First-principles data

Q: What does SOGGA give for monoclinic Ga2Al2N3P (Cm, #8)?
A: The cell volume per atom is 12.9 Å³ per atom.

Q: What does SCAN+rVV10 give for monoclinic TlGaSSe (C2/m, #12) (-1.5% uniaxial strain along [100])?
A: The computed direct band gap is 1.081 eV.